ordered Cd₀.₅Zn₀.₅Se [P3m1, trigonal]
functional: PET-OMAD-S+D3(BJ) (machine-learned potential)
volume: 24.4 Å3/atom

AgCrSeTe [R3m, rhombohedral], external pressure of 8 GPa
functional: RPBE
volume: 22.9 Å3/atom